Simulation summary

BaAu10In2 in Fmmm / DFT (r2SCAN) / plasma frequency: 4.43 eV / rms Fermi velocity: 7.98 ×10⁵ m/s / resistivity times mean free path: 21.0 ×10⁻¹⁶ Ω m² / lowest plasma frequency: 3.74 eV / highest plasma frequency: 4.84 eV / resistivity times mean free path along best axis: 17.4 ×10⁻¹⁶ Ω m²
Mg2PtZn in Pmmn / DFT (r2SCAN) / absorption of a small sphere in water (400 to 700 nm): 21 μm²/μm³ / absorption of a small sphere in water (700 to 1350 nm): 3.0 μm²/μm³